Computed values

compound	system	functional	remark	E<sub>diss</sub> at 0 K [eV]
the gas-phase dissociation PtHMe(cod)⁺ → PtH(cod)⁺ + CH3	cod: 1,5-cyclooctadiene	ωB97M-V//ωB97X-D3(BJ)	not checked against measurements	1.40
the gas-phase dissociation NbCl5(SMe2)⁺ (in loosely held pieces) → NbCl4(SMe2) + Cl⁺	-	ωB97M-V//ωB97X-D3(BJ)	not checked against measurements; DFT may falsely share the charge between the ion's pieces	6.86
gas-phase dissociation WO2(NEt2)2⁺ → WO(NEt2)2 + O⁺	-	ωB97M-V//ωB97X-D3(BJ)	not checked against measurements	12.94
gas-phase dissociation ScCp2H⁺ (rearranged) → ScCpH + Cp⁺	-	ωB97M-V//ωB97X-D3(BJ)	not checked against measurements	5.67